Computed values

- hydroxylated α-cristobalite SiO2(101) (single silanols, 4.9 OH/nm²), Cl atom (in CHCl2HfO2; bonded to Hf; one of 2 alike) of the adsorbed product of the step O-HfCl3* + HCOOH → O-HfCl2(O2CH)* + HCl (earlier: HfCl4 binds at O-H and loses Cl as HCl), adsorbed at an areal density of 0.61/nm²: HSE06 ΔSCF on r2SCAN+rVV10 geometries (remark: its lab check passed, but had no case like this; the product may have lower forms) Cl 2p3/2 binding energy (referenced to the vacuum level of the adsorbate-free surface, calibrated to one measured line) 204.81 eV